1. Rb3NaH4 [Pm-3m]: PET-MAD-S 1.6+D3(BJ) (machine-learned potential) (remark: doubtful: the cell and its end members may not have kept one structure) mixing energy relative to NaH and RbH in the Fm-3m structure 69.07 meV per atom
2. ordered Rb0.5Na0.5H [P4/mmm]: SCAN (remark: doubtful: it includes the strain energy of another functional's geometry) mixing energy relative to NaH and RbH in the Fm-3m structure 111.5 meV per atom